{"formula": "RuCuAl intermetallic", "sg": "Imma, orthorhombic", "case": "under uniaxial strain of -0.5% in the [001] direction", "xc": "r²SCAN", "longest distance from Ru to its first shell of neighbours [Å]": 2.993, "mean transverse strain [%]": 0.134}
{"formula": "RuAl₂ intermetallic", "sg": "Fddd, orthorhombic", "case": "under uniaxial strain of +1.2% in the [010] direction", "xc": "HSE06", "longest distance from Ru to its first shell of neighbours [Å]": 2.719, "mean transverse strain [%]": -0.195}
{"formula": "Hf₁₁Ru intermetallic", "sg": "Immm, orthorhombic", "case": "-2.4% isotropic strain within the (010) plane", "xc": "r²SCAN", "longest distance from Ru to its first shell of neighbours [Å]": 2.867, "strain normal to the (010) plane [%]": 3.501}
{"formula": "ruthenium iron phosphide RuFeP₂", "sg": "P2₁/m, monoclinic", "case": "+0.5% isotropic strain within the (001) plane", "xc": "GGA-PBEsol", "longest distance from Ru to its first shell of neighbours [Å]": 2.476, "strain normal to the (001) plane [%]": -0.411}
{"formula": "RuMo₃CN", "sg": "Imm2, orthorhombic", "xc": "r²SCAN", "longest distance from Ru to its first shell of neighbours [Å]": 2.149}
{"formula": "Ti₅Ru₆ intermetallic", "sg": "Immm, orthorhombic", "case": "+2% isotropic strain within the (100) plane", "xc": "r²SCAN", "longest distance from Ru to its first shell of neighbours [Å]": 3.101, "strain normal to the (100) plane [%]": -1.918}
{"formula": "Ag3CuRu2", "sg": "Amm2", "case": "-1.5% biaxial strain in the (001) plane", "xc": "r²SCAN", "longest distance from Ru to its first shell of neighbours [Å]": 2.983, "strain normal to the (001) plane [%]": 1.515}
{"formula": "C₈H₇ClO₂Ru", "sg": "P1̄, triclinic", "xc": "r2SCAN+D3(BJ)", "longest distance from Ru to its first shell of neighbours [Å]": 1.858}
{"formula": "La8IrRuZn6", "sg": "Cmmm", "xc": "r²SCAN", "longest distance from Ru to its first shell of neighbours [Å]": 3.159}